Simulation summary

Q: What does r2SCAN give for Ag2Al2Se3S in C2?
A: The wavenumber of the most intense infrared band is 420 cm⁻¹, the maximum IR mode intensity is 641 km/mol, the total IR intensity is 2331 km/mol and the wavenumber of the highest-lying longitudinal polar phonon is 457 cm⁻¹.

Q: What does r2SCAN and HSE06 give for double perovskite Sr2CuTeO6?
A: The wavenumber of the most intense infrared band is 641 cm⁻¹, the maximum IR mode intensity is 2042 km/mol, the total IR intensity is 6722 km/mol and the wavenumber of the highest-lying longitudinal polar phonon is 751 cm⁻¹.

Q: What does r2SCAN+rVV10 and r2SCAN give for Mg4TeSe3 in R3m?
A: The wavenumber of the most intense infrared band is 265 cm⁻¹, the maximum IR mode intensity is 837 km/mol, the total IR intensity is 2222 km/mol and the wavenumber of the highest-lying longitudinal polar phonon is 339 cm⁻¹.

Q: What does r2SCAN and HSE06 give for BaAgW2O8 in P-1?
A: The wavenumber of the most intense infrared band is 577 cm⁻¹, the maximum IR mode intensity is 3491 km/mol, the total IR intensity is 11315 km/mol and the wavenumber of the highest-lying longitudinal polar phonon is 944 cm⁻¹.

Q: What does r2SCAN give for Tb3WO6(BO3) in P6_3?
A: The wavenumber of the most intense infrared band is 1341 cm⁻¹, the maximum IR mode intensity is 2370 km/mol, the total IR intensity is 12812 km/mol and the wavenumber of the highest-lying longitudinal polar phonon is 1379 cm⁻¹.

Task: estimate the r2SCAN result for La3AgSnS7 in P6_3.
Answer: wavenumber of the most intense infrared band 201 cm⁻¹, maximum IR mode intensity 1324 km/mol, total IR intensity 5142 km/mol and wavenumber of the highest-lying longitudinal polar phonon 400 cm⁻¹

Task: estimate the r2SCAN+rVV10 and HSE06 result for Fe(H2PO2)3 in R-3.
Answer: wavenumber of the most intense infrared band 1050 cm⁻¹, maximum IR mode intensity 2141 km/mol, total IR intensity 8649 km/mol and wavenumber of the highest-lying longitudinal polar phonon 2508 cm⁻¹

Task: estimate the r2SCAN result for AuOCl in R-3.
Answer: wavenumber of the most intense infrared band 625 cm⁻¹, maximum IR mode intensity 223 km/mol, total IR intensity 635 km/mol and wavenumber of the highest-lying longitudinal polar phonon 641 cm⁻¹

Task: estimate the r2SCAN+U and HSE06 result for V3W(PO4)6 in P1.
Answer: wavenumber of the most intense infrared band 876 cm⁻¹, maximum IR mode intensity 5131 km/mol, total IR intensity 61493 km/mol and wavenumber of the highest-lying longitudinal polar phonon 1268 cm⁻¹

Task: estimate the r2SCAN+U and HSE06 result for Sr2PbO4-type Mn2GeO4.
Answer: wavenumber of the most intense infrared band 332 cm⁻¹, maximum IR mode intensity 1622 km/mol, total IR intensity 4799 km/mol and wavenumber of the highest-lying longitudinal polar phonon 682 cm⁻¹

Q: What does r2SCAN give for Na4NpO4(OH)3·2H2O in P-1?
A: The wavenumber of the most intense infrared band is 2653 cm⁻¹, the maximum IR mode intensity is 2264 km/mol, the total IR intensity is 14631 km/mol and the wavenumber of the highest-lying longitudinal polar phonon is 3747 cm⁻¹.

Q: What does r2SCAN give for BaSm2PtO5 in P4/mbm?
A: The wavenumber of the most intense infrared band is 596 cm⁻¹, the maximum IR mode intensity is 1504 km/mol, the total IR intensity is 7063 km/mol and the wavenumber of the highest-lying longitudinal polar phonon is 702 cm⁻¹.

Task: estimate the r2SCAN and HSE06 result for K3MnH5 in I4/mcm.
Answer: wavenumber of the most intense infrared band 458 cm⁻¹, maximum IR mode intensity 2680 km/mol, total IR intensity 9867 km/mol and wavenumber of the highest-lying longitudinal polar phonon 1459 cm⁻¹

Task: estimate the r2SCAN+U and HSE06 result for La2FeSbO7 in Imma.
Answer: wavenumber of the most intense infrared band 309 cm⁻¹, maximum IR mode intensity 1884 km/mol, total IR intensity 10258 km/mol and wavenumber of the highest-lying longitudinal polar phonon 691 cm⁻¹

Q: What does r2SCAN+U and HSE06 give for SrMgCo(PO4)2 in P-1?
A: The wavenumber of the most intense infrared band is 1102 cm⁻¹, the maximum IR mode intensity is 806 km/mol, the total IR intensity is 8124 km/mol and the wavenumber of the highest-lying longitudinal polar phonon is 1171 cm⁻¹.

Q: What does r2SCAN+rVV10 and r2SCAN give for Bi(HSeO3)(SeO3) in Cc?
A: The wavenumber of the most intense infrared band is 3129 cm⁻¹, the maximum IR mode intensity is 3681 km/mol, the total IR intensity is 10004 km/mol and the wavenumber of the highest-lying longitudinal polar phonon is 3186 cm⁻¹.